Task: estimate the r²SCAN+rVV10 shifted to the HSE06 gap result for monoclinic C<sub>10</sub>H<sub>17</sub>BN<sub>4</sub>O<sub>5</sub> (P2<sub>1</sub>, #4).
Answer: long-wavelength index of refraction 1.67, optical permittivity ε<sub>opt</sub> 2.78, refractive index at 589 nm 1.69, optical birefringence (λ → ∞) 0.184, birefringence (λ = 589 nm) 0.214 and ν<sub>d</sub> 32

Task: estimate the r²SCAN+U+rVV10 shifted to the HSE06 gap result for UVCl6 (C2/m).
Answer: long-wavelength index of refraction 1.93, optical permittivity ε<sub>opt</sub> 3.74, refractive index at 589 nm 2.09, optical birefringence (λ → ∞) 0.237, birefringence (λ = 589 nm) 0.522 and direct absorption onset at α = 1 μm⁻¹ 2.33 eV

Task: estimate the r²SCAN+rVV10 shifted to the HSE06 gap result for triclinic C<sub>20</sub>H<sub>34</sub>N<sub>2</sub>NiO<sub>4</sub>P<sub>2</sub>S<sub>4</sub> (P-1, #2).
Answer: long-wavelength index of refraction 1.74, optical permittivity ε<sub>opt</sub> 3.02, refractive index at 589 nm 1.78, optical birefringence (λ → ∞) 0.124, birefringence (λ = 589 nm) 0.133 and ν<sub>d</sub> 28

Q: What does r²SCAN shifted to the HSE06 gap give for orthorhombic Ca1 Mn2 N1 P1 (Cmcm, #63)?
A: The long-wavelength index of refraction is 3.65, the optical permittivity ε<sub>opt</sub> is 13.3, the refractive index at 589 nm is 4.61, the optical birefringence (λ → ∞) is 0.524, the birefringence (λ = 589 nm) is 0.446 and the direct absorption onset at α = 1 μm⁻¹ is 1.36 eV.

Q: What does r²SCAN+rVV10 shifted to the HSE06 gap give for trigonal Cs<sub>2</sub>LiScI<sub>6</sub> (cesium lithium scandium iodide) (P-3m1, #164)?
A: The long-wavelength index of refraction is 1.99, the optical permittivity ε<sub>opt</sub> is 3.98, the refractive index at 589 nm is 2.08, the optical birefringence (λ → ∞) is 0.006, the birefringence (λ = 589 nm) is 0.011 and the ν<sub>d</sub> is 14.

Q: What does r²SCAN shifted to the HSE06 gap+SOC give for monoclinic Sr<sub>6</sub>Bi<sub>3</sub>P (strontium bismuth phosphide) (P2<sub>1</sub>/c, #14)?
A: The long-wavelength index of refraction is 3.10, the optical permittivity ε<sub>opt</sub> is 9.60, the refractive index at 589 nm is 3.44, the optical birefringence (λ → ∞) is 0.098, the birefringence (λ = 589 nm) is 0.320 and the direct absorption onset at α = 1 μm⁻¹ is 0.60 eV.

Task: estimate the r²SCAN shifted to the HSE06 gap result for monoclinic B1 Rb1 S4 Th1 (P2<sub>1</sub>/m, #11).
Answer: long-wavelength index of refraction 2.27, optical permittivity ε<sub>opt</sub> 5.16, refractive index at 589 nm 2.38, optical birefringence (λ → ∞) 0.131, birefringence (λ = 589 nm) 0.168 and ν<sub>d</sub> 16

Task: estimate the r²SCAN shifted to the HSE06 gap result for chalcopyrite silver thiogallate (I-42d, #122).
Answer: long-wavelength index of refraction 2.43, optical permittivity ε<sub>opt</sub> 5.90, refractive index at 589 nm 2.60, optical birefringence (λ → ∞) 0.054, birefringence (λ = 589 nm) 0.031 and direct absorption onset at α = 1 μm⁻¹ 2.39 eV
In experiments on it, the refractive index is 2.4 (chalcopyrite, mid-infrared), the electronic permittivity is 5.7 (chalcopyrite) and the size of the birefringence is 0.053 (single crystal, negative uniaxial).